Calculated properties

V3Ni7 [C2/m] by r2SCAN -> 3d-projected electron count per V site in the occupied bands 4.0, V 3d-band center vs. EF (occupied states) -2.58 eV, 3d-projected electron count per Ni site in the occupied bands 8.8, Ni 3d-band center vs. EF (occupied states) -2.49 eV
Y2PdGe6 [Amm2] by r2SCAN -> R(450 nm) 56 %, R(550 nm) 59 %, R(633 nm) 61 %, R(650 nm) 61 %
Pd-Pt compound PdPt₅ [Cmmm, no. 65] by r2SCAN -> electric field gradient Vzz at Pd -1.17 ×10²¹ V/m², asymmetry parameter of the electric field gradient at Pd 0.88, magnitude of CQ(Pd) 18.7 MHz, position of the highest-frequency peak in the palladium NQR spectrum 5.05 MHz
PbRa₂TeO₆ [Fm-3m, no. 225] by r²SCAN+SOC -> hole-band spin splitting 0.00 meV, valence-band spin-splitting coefficient α 0.00 eV Å, conduction-band spin splitting Δc 0.00 meV, k-linear conduction-band spin-splitting coefficient 0.00 eV Å
Cu2ZrSn [P63/mmc] by r2SCAN -> shortest Cu–Cu bond length 2.48 Å, Cu–Sn nearest-neighbor distance 2.63 Å, Cu–Zr nearest-neighbor distance 2.77 Å
lanthanum indium germanide (La₂InGe₂) [P4/mbm, no. 127] by r2SCAN -> R(450 nm) 50 %, R(550 nm) 54 %, R(633 nm) 55 %, R(650 nm) 55 %
Ta3CAs [Cmcm] by r2SCAN -> unscreened Drude plasma frequency ħω_p 4.70 eV, smallest eigenvalue of the unscreened plasma frequency tensor 3.80 eV, lowest plasmon frequency 22.00 eV, localised surface plasmon Q factor (−ε1/ε2) for 633 nm light 0.08, percentage of solar radiation absorbed by an opaque slab 40 %, daylight transmission at 10 nm thickness 27 %
lithium gallium aluminum oxide (Li₂GaAlO₄) [Pmn2₁, no. 31] by r²SCAN shifted to the HSE06 gap -> E_onset (direct absorption, α = 1/μm) 5.89 eV, computed absorption edge offset above Eg 0.17 eV, E_onset (direct absorption, α = 10/μm) 6.46 eV, α_dir(589 nm) 0.00 per μm, ideal solar cell efficiency η (thickness L = 0.5 μm, direct absorption) 0.0 %